Calculated properties

We ran transition-state theory on r2SCAN+rVV10 on the etch step *Al + *OH + HF(g) → *Al-F + H2O(g) (HF turning OH into H2O) on OH-covered amorphous Al2O3 (7.2 nm⁻²) (surface unit cell of 1.11 nm²) (remark: not checked against measurements; a barrierless path may exist; one patch of a glass that a learned potential made; other bonds change too; the products lie above the transition state; the surface is metastable, as it has a lower form) and found that its log10 of the surface reaction rate constant in s⁻¹ at 25 °C, from the adsorbed state is 7.7, its log10 of the surface reaction rate constant in s⁻¹ at 250 °C, from the adsorbed state is 9.3 and its log10 of the surface reaction rate constant in s⁻¹ at 600 °C, from the adsorbed state is 10.2.